Calculated properties

Calculations on KLaSnF6 (space group P3) with DFT-PBEsol yield a lowest q = 0 optical phonon frequency ν_opt (minus sign if imaginary) of 46.18 cm-1, a mean electronic dielectric constant ε∞ of 2.957, an isotropically averaged refractive index n(λ → ∞) of 1.720 and an extraordinary minus ordinary refractive index of 0.037. With hybrid DFT (HSE06), we obtain for CaZnGa6 (space group P4/mmm, #123) a lowest q = 0 optical phonon frequency ν_opt (minus sign if imaginary) of -55.08 cm-1. With hybrid DFT (HSE06), we obtain for VIr2Zn (space group P4/mmm, #123) (+2% biaxial strain in the (001) plane, other dimensions held) a lowest q = 0 optical phonon frequency ν_opt (minus sign if imaginary) of 61.66 cm-1. With DFT (r2SCAN), we obtain for ScAgSe2 (space group R3m) (+1.5% uniaxial strain along [0001]) a lowest q = 0 optical phonon frequency ν_opt (minus sign if imaginary) of 44.66 cm-1, a mean electronic dielectric constant ε∞ of 8.421 and an isotropically averaged refractive index n(λ → ∞) of 2.902. Calculations on TaHfMoS6 (space group P3m1) (on the lattice of TaTiMoS6) with rVV10 yield a lowest q = 0 optical phonon frequency ν_opt (minus sign if imaginary) of 19.06 cm-1. With SevenNet-0 (machine-learned potential), we obtain for Mn2Ge (space group P63/mmc) (-1% biaxial strain in the (0001) plane) a lowest q = 0 optical phonon frequency ν_opt (minus sign if imaginary) of -112.3 cm-1. Calculations on CuAgAl2C2O2Cl8 (space group P1, #1) (+0.75% uniaxial strain along [010]) with rVV10 yield a lowest q = 0 optical phonon frequency ν_opt (minus sign if imaginary) of 26.95 cm-1. Calculations on MgHfO3 (space group C2/m, #12) with SevenNet-0+D3(BJ) (machine-learned potential) yield a lowest q = 0 optical phonon frequency ν_opt (minus sign if imaginary) of 50.84 cm-1. With DFT (LDA), we obtain for Ru2NiAl3 (space group P4/mmm, #123) a lowest q = 0 optical phonon frequency ν_opt (minus sign if imaginary) of 129.1 cm-1. Calculations on ordered Mg1.5Zn0.5In (space group P4/mmm, #123) with DFT-PBEsol yield a lowest q = 0 optical phonon frequency ν_opt (minus sign if imaginary) of 39.05 cm-1. With HSE06+D3(BJ), we obtain for Bi2S2Se (space group R-3m, #166) (+1.6% uniaxial strain along [1-100]) a lowest q = 0 optical phonon frequency ν_opt (minus sign if imaginary) of 45.13 cm-1. Calculations on B20 RuSi (+1.5% uniaxial strain along [001]) with CHGNet 0.3.0 (machine-learned potential) yield a lowest q = 0 optical phonon frequency ν_opt (minus sign if imaginary) of 83.20 cm-1.